DFT results

DFT (r2SCAN) predicts that Al2 O6 Y1 Yb1 [#164] ([1-100]–[0001] shear strain: +2.4%) has a m_e* of 0.41 m0.
LDA+SOC gives WTaGeSi3 [P4mm] a total density of states (TDOS) at E_F of 0.216 states/eV per atom.
DFT (r2SCAN) predicts that Mg4 O7 V2 [#64] has a net spin moment of 0.00 Bohr magnetons per atom.
DFT (PBE) gives As2 Ga3 Sb1 [#6] (cell parameters taken from Al3As2Sb) a nearest-neighbor distance averaged over all atoms of 2.510 Å and a ⟨d_NN⟩ (Ga site, 4-fold coordination) of 2.554 Å.
DFT (PBEsol) predicts that Ge1 Si6 Sn5 [#156] has a bulk modulus K of 59 GPa.
MACE-MPA-0 (machine-learned potential) gives rock-salt HfC [Fm-3m] (+3% biaxial strain in the (110) plane) a frequency of the lowest Γ-point optical mode (negative values denote imaginary frequencies) of 302.1 cm⁻¹.
DFT (PBE) gives Cr2 Fe15 La2 [#166] a volume per atom of 13.7 Å³ per atom.
DFT (LDA) predicts that Bi4 Ge1 Te7 [#164] (ε_biax = +3% in the (0001) plane, all other strains zero) has an energy difference ΔE with respect to the unstrained lattice of 18.62 meV atom⁻¹ and a direction-averaged in-plane stress σ_ip (positive for tension) of 2.944 GPa.